First-principles data

r2SCAN predicts that zirconium thallium carbide in P6₃/mmc has a shear modulus of elasticity of 82 GPa and a Young's modulus of 202 GPa.

r2SCAN predicts that ZnTi3N2 in P63/mmc has a shear modulus of elasticity of 117 GPa and a Young's modulus of 287 GPa.

r2SCAN gives MgLi₂Si in P4̄3m a shear modulus of elasticity of 43 GPa and a Young's modulus of 98 GPa.

r²SCAN+rVV10 gives Sc₂MgTe₄ in Fd3̄m a shear modulus of elasticity of 16 GPa and a Young's modulus of 44 GPa.

r²SCAN+rVV10 gives NaSbP2S6 in P21 a shear modulus of elasticity of 12 GPa and a Young's modulus of 31 GPa.

r2SCAN predicts that YInO3 in P63cm has a shear modulus of elasticity of 64 GPa and a Young's modulus of 170 GPa.

r2SCAN gives BiCuSr in P6₃/mmc a shear modulus of elasticity of 32 GPa and a Young's modulus of 78 GPa.

r²SCAN+D4 predicts that ScAsTe in Pnma has a shear modulus of elasticity of 50 GPa and a Young's modulus of 123 GPa.